Computed values

r2SCAN predicts that NaCaAlSi2O7 (Cmm2, no. 35) has a formation energy of -3.10 eV per atom.

r2SCAN gives Li3CdF6 (R3, no. 146) a formation energy of -2.57 eV per atom.